DFT results

r2SCAN meta-GGA gives a neutral missing Ag atom (site 7 of 7) in Ag14GaGe [No. 38] (periodic cell with 32 atoms) an average outward displacement of the defect's nearest neighbors of -0.043 Å and a largest host-atom relaxation distance of 0.104 Å.
PET-OMat-S (machine-learned potential) gives Ru2PtAl3 [No. 123] a lowest Γ-point phonon frequency excluding acoustic modes (imaginary reported as negative) of 85.22 cm⁻¹.
HSE06 hybrid DFT gives the (001) surface of CaIrP [P213] (6.1 Å film) a calculated band gap of 0.0 eV.
rVV10 predicts that Cd incorporated on the In sublattice in InGaSe2 [No. 51] (substitution level 1/8) (remark: doubtful: the moment doesn't fit the electron count, so bands are partly filled on this k-mesh) has a net magnetic moment of the simulation cell (spin only) of 0.554 μB and a maximum site-projected spin moment of 0.037 μB.
PBEsol+U predicts that I substituting for Se in chalcopyrite CuBSe2 [I-42d] (1 in 16) has a calculated HOMO-LUMO gap of 0.209 eV.
r2SCAN+SOC gives the BaCu(11-20) surface [No. 166] (6.6 Å thick film) an average DOS within approximately ±0.2 eV of the Fermi level of 0.716 states/eV per atom.
r2SCAN meta-GGA predicts that a (110) film of CrZn4 (about 13 Å thick ({210} on the underlying cubic axes), with Cd for the outermost Zn) has a work function Φ of 3.5 eV.
rSCAN predicts that Se incorporated on the P sublattice in LaYP2 [No. 166] (25% Se doping) has an average DOS within approximately ±0.4 eV of the Fermi level of 0.245 states/eV per atom.
r2SCAN+D3(BJ) predicts that Hf3Zr2SSe9 [No. 8] has a direction-averaged hole mass mh (harmonic mean) of 0.574 m₀.
DFT (PBEsol) gives the Mg3Y3PdCu2(10-10) surface [No. 189] (6.4 Å thick film) an average DOS within approximately ±0.2 eV of the Fermi level of 0.861 states/eV per atom.
r2SCAN+D3(BJ) gives MgScCu2 [No. 225] an enthalpy of formation of -0.2 eV/atom.
HSE06 hybrid DFT predicts that the (010) surface of SnGe5 [P21/m] (8.2 Å film, hydrogen-capped) has a calculated band gap of 1.5 eV.
DFT (PBEsol) predicts that a film with its surfaces parallel to the (101) planes of Hf5AlPb2 (about 7 Å thick, with tin in place of the outermost lead) has an average DOS within approximately ±0.2 eV of the Fermi level of 0.938 states/eV per atom.
PBEsol+SOC gives Tl2MnCl2Br4 [I4/mmm] a maximum site-projected spin moment of 2.925 μB and a magnitude of the largest atomic orbital magnetic moment of 0.062 μB.
LMBJ gives Cu incorporated on the Hg sublattice (next to 1 Cl and 1 P) in Hg2PCl2 [No. 12] (substitution level 1/12) a net magnetic moment of the simulation cell (spin only) of 1.001 μB and a maximum site-projected spin moment of 0.641 μB.
PBEsol+DMFT predicts that Fe incorporated on the Co sublattice in ZrTaCoSi2 [No. 119] (substitution level 1/5) has a largest local d moment surviving at long times in the paramagnet of 1.349 μB and a maximum short-time (τ = 0) d-shell moment of 2.106 μB.